Calculated properties

SrLa3Si8 [C222] by LDA -> mean distance from La to its 12 nearest neighbours 3.196 Å